Computed values

rVV10 predicts that V$_2$TaS$_6$ [R$\bar{3}$] has a frequency of the lowest Γ-point optical mode (negative values denote imaginary frequencies) of -137.8 cm^-1.
MS-PBEl gives CoIrNb [P6$_3$/mmc] (+3.6% strain applied along the [11$\bar{2}$0] axis) a cell volume per atom of 13.9 Å^3/atom.
HSE06 gives Ta$_2$CN [P3m1] a frequency of the lowest Γ-point optical mode (negative values denote imaginary frequencies) of 91.91 cm^-1.
r²SCAN gives BeZn5SSe5 [Pm] an electron band mass of 0.16 mₑ.
r²SCAN+D3(BJ) gives ScAlSb2S6 [R3m] a cell volume per atom of 22.0 Å^3/atom.
PET-OMAD-S (machine-learned potential) predicts that Ga$_2$In$_2$PSb$_3$ [P3m1] (-0.8% strain applied along the [0001] axis) has a cell volume per atom of 29.2 Å^3/atom.
PBEsol predicts that Ga2AlAsSb2 [I-4m2] (-3% uniaxial strain along [110]) (remark: without LO-TO splitting) has a highest Γ-point phonon frequency of 288 cm^-1.
r²SCAN gives Zn$_5$MgO$_6$ [P$\bar{3}$m1] (external pressure of 6 GPa) a computed direct band gap of 2.134 eV.
PBEsol predicts that AgHgInS3 [Cm] has an isotropic shear modulus μ (Hill approximation) of 15.65 GPa, a VRH Young's modulus of 43.29 GPa, a ν$_H$ of 0.383, an isotropic aggregate V$_P$ of 3.737 km/s, a v$_t$ (polycrystal) of 1.630 km/s and a θ$_D$^el of 188.9 K.
PBEsol predicts that SrHg3Ga [I4mm] (-1.5% uniaxial strain along [100]) has a cell volume per atom of 24.4 Å^3/atom.
PBEsol predicts that SnSi$_2$Ge$_3$ [Cm] has a frequency of the lowest Γ-point optical mode (negative values denote imaginary frequencies) of 60.35 cm^-1.
PET-MAD-S 1.6 (machine-learned potential) predicts that In$_3$Zr [I4/mmm] has a cell volume per atom of 22.1 Å^3/atom.
PBEsol predicts that CsCl-type BaTe (remark: doubtful: two programs disagree under PBEsol) has a Tr(κ$_L$)/3 at 300 K of 1.700 W/m·K and an average κ$_L$ at 300 K (isotopically pure) of 1.707 W/m·K.
SG4 predicts that In2GeTe [I-42d] (+1.6% biaxial strain in the (001) plane) has a frequency of the lowest Γ-point optical mode (negative values denote imaginary frequencies) of 35.99 cm^-1.
HSE06 predicts that YLa$_3$O [Pm$\bar{3}$m] has an E$_f$ of -1.15 eV atom⁻¹.
LDA predicts that PtCd3 [P4/mmm] (remark: doubtful) has a mean Fermi velocity ⟨v$_F$⟩ of 8.783 10⁵ m/s.